Within r²SCAN+rVV10//rev-vdW-DF2, the splitting of surface-bound N<sub>2</sub>H<sub>4</sub> into 2 surface-bound NH<sub>2</sub> fragments on molybdenum(110) with a pre-existing oxygen coverage of 10.7 atoms per nm² (1.12 nm² cell) (remark: the same calculation in rev-vdW-DF2 missed its lab check on clean surfaces' barriers; the layer has a lower arrangement that the search missed; any barrier to entering the layer is left out) is found to have an energy of the transition state relative to the gas-phase reactant of -1.07 eV.